compound; symmetry; system; method; remark; result
HBr adsorbed on bare bixbyite Y2O3(111); -; coverage 0.52 per nm², intact; rev-vdW-DF2//r2SCAN+rVV10; "not checked against measurements; at best metastable, as a reacted form is lower in r2SCAN+rVV10"; E_slab+ads − E_slab − E_ads,free -0.45 eV
hcp Ru asymmetric 86° GB (8 -9 1 5)/(4 -3 -1 -15) with interstitial O; -; ML-potential energy ranking 136 of 143 (1 = lowest energy), solute loading 0.97 atoms per nm²; r2SCAN; not checked against measurements; ΔE_seg (reference: solute at its most stable site in bulk Ru, negative = favourable) -0.15 eV
LaIr5; No. 191; geometry optimized at the r²SCAN level; PBEsol; -; "resistivity–mean free path product for transport along a, constant-λ approximation 9.40 ×10⁻¹⁶ Ω m²; product of bulk resistivity and electron mean free path for current along c, with constant mean free path 5.63 ×10⁻¹⁶ Ω m²; ρλ product (constant mean free path, from the direction-averaged conductivity) 7.69 ×10⁻¹⁶ Ω m²"
initially clean α-MoO3(010) surface after adsorption of 10.8 HF molecules per nm²; -; in-plane supercell area: 1.29 nm2; r2SCAN+rVV10; "a rebuilt layer, which a real surface needn't reach; the slab may be too thin"; "highest occupied state of the slab's upper half relative to the vacuum level -8.70 eV; lowest empty level of the top half of the slab, measured from vacuum -6.30 eV"
reaction OsCl4(g) + e⁻ → OsCl3⁺(g) + Cl⁻(g) + e⁻; -; -; CCSD(T)//ωB97X-D3(BJ); "not checked against measurements; a ground state's spin is unsure"; Eth (thermochemical, 0 K) 8.02 eV
rutile TiO2; No. 136; point defect Al_{Ti}, charge +1, spin 1, about Cs symmetry, nucleus: O with 2 Ti at 1.90 to 2.01 Å and 1 Al at 1.91 Å, 2.68 Å from the atom with the most spin; r2SCAN on HSE06 geometries; in a test radical the isotropic part was over 25% off the all-electron value; "¹⁷O Fermi contact term -7.59 MHz; axial component of the ¹⁷O hyperfine tensor, (A∥ − A_iso)/2 2.68 MHz"
ordered Ge0.25Si0.75; No. 115; point defect Na_{i}, ordered alloy; DD-RSH-CAM; -; distance between Na and its nearest neighbor Si in the +1 charge state 2.53 angstrom
wurtzite Al0.67Sc0.33N with Y on 8.33% of the cation sites; -; (0001) film at -1% biaxial strain, one quasi-random Al28Sc16Y4N48 cell, single domain; r2SCAN+rVV10; not checked against measurements; "piezoelectric modulus e33 2.28 C m⁻²; piezoelectric modulus e31 -0.73 C m⁻²; piezoelectric modulus e15 -0.36 C m⁻²; piezoelectric stress constant e31,f of a clamped thin film -2.13 C m⁻²"
amorphous In-Ga-Zn oxide (In:Ga:Zn = 2:1:1); -; "Ga atom (bonded to 4 O; 3.77 Å from the defect) at interstitial H (charge -1; as H on metal; nearest metals Ga at 1.5 Å, In at 2.3 Å, In at 2.9 Å, In at 3.1 Å and In at 3.3 Å)"; LAK on r2SCAN geometries; "such values missed their lab check; a learned potential made the glass; usually not the lowest form at this charge; includes a lasting rearrangement of the glass"; ⁷¹Ga quadrupole coupling C_Q (eQV_zz/h) 11.4 MHz
reaction Sc(cyclo[CCHCHCHCH])CpCl* → ScCpCl* + cyclo[CCHCHCHCH]* on Al/Sc-terminated Al3Sc(111); -; -; rev-vdW-DF2; -; "TS Sc···C distance (bond cleavage) 3.43 angstrom; absolute value of the transition-state imaginary frequency, frozen slab 89 1/cm; transition-state net Bader charge of the adsorbate -1.21 e; E_ZPE(TS) − E_ZPE(IS) 0.00 eV"
peroxide defect (q = +2) formed by hole self-trapping in amorphous Ga-Zn oxide with Ga:Zn = 2:1; -; on atoms within a few Å of an O site at the VBM, initially bonded to Ga (1.82 Å), Zn (1.90 Å) and Zn (1.93 Å), EF at the CBM, relative to the pristine film; HSE06; "a learned potential made the glass; not checked against measurements, and a related check on crystals missed; one site in one model"; formation energy of the defect in the +2 charge state 5.10 eV
dissociation of adsorbed SiI4 into adsorbed SiI3 and I on the Co/Si-terminated CoSi(100) surface; -; -; harmonic transition-state theory on RPBE//rev-vdW-DF2; "an adsorbate has partly split; further bonds break past the saddle"; "log10(k1/s⁻¹), forward step, T = 200 °C 12.4; log10(k1/s⁻¹), forward step, T = 300 °C 12.4; log10(k1/s⁻¹), forward step, T = 400 °C 12.4"
the gas-phase reaction W(NtBu)2I2 → W(NtBu)2I + I; -; -; a collision-limit estimate on ωB97M(2)//PBE0-D3(BJ); not checked against measurements; "log10 of the upper-bound first-order rate constant (s⁻¹) in the high-pressure limit at 200 °C -18.3; log10 of the upper-bound first-order rate constant (s⁻¹) in the high-pressure limit at 300 °C -12.0; log10 of the upper-bound first-order rate constant (s⁻¹) in the high-pressure limit at 400 °C -7.6"
gas-phase reaction Y(NMe2)3 → YH(NMe2)2 + MeN=CH2; -; -; ωB97M(2)//PBE0-D3(BJ); "not checked against measurements; the saddle lies below the separated products"; one-step activation enthalpy at 298 K 102.9 kJ mol⁻¹
solid Hf(C6H6NO)2(NMe2)2 (C6H6NO has SMILES Cc1cccc([O-])n1); -; molecular crystal, space group P-1, 2 formula units per primitive cell, hypothetical packing copied from the Ti analogue; rev-vdW-DF2; -; "average Hf–O bond length 2.131 angstrom; average Hf–N bond length 2.202 angstrom; shortest intermolecular C···H distance 2.54 angstrom; shortest intermolecular O···H distance 2.42 angstrom; closest intermolecular H···H contact 2.26 angstrom"
IrSi deposition on the Si-terminated (011) face of IrSi (indexed with b < a < c) by thermal ALD with successive exposures to Ir(CH2CHCH2)3 and SiH3Cl; -; doses: 10 Pa for 2 s then 100 Pa for 10 s, with 5 s purges; a mean-field microkinetic model on rev-vdW-DF2 (worse than guessing on published processes); "this model missed its lab check; growth from the precursor alone may be false; the model has no sink for the precursor's carbon, so any that stays limits growth; some by-products' volatility is assumed; by-products leave only because the model's crowding weakens their binding; self-limited growth, off the film's composition, with solid SiC favoured"; "net Ir growth per cycle at 200 °C 0.18 atoms/nm²; net Si growth per cycle at 200 °C 0.30 atoms/nm²"